{"compound": "InGaS2", "space_group": "No. 187", "system": "ε_[0001] = +3%, uniaxial", "method": "PBE+D3(BJ)", "wavenumber of the lowest-lying optical phonon at the Brillouin zone centre (negative if imaginary) [1/cm]": 23.66}
{"compound": "GeSb2O6", "space_group": "No. 162", "method": "MACE-MPA-0 (machine-learned potential)", "cell volume per atom [A^3/atom]": 14}